Task: estimate the ωB97X result for C12H4I4Se2S4 (space group P-1, No. 2) (under 6 GPa pressure).
Answer: theoretical band-gap energy 3.7 eV

Task: estimate the hybrid DFT (HSE06) result for Ga2O5Pb2 (space group Immm, No. 71) (lattice parameters set to Pb2Al2O5 values).
Answer: theoretical band-gap energy 3.0 eV